According to DFT-PBEsol, Mg3Al2O6 in R3m has a volume of 10.5 Å³/atom.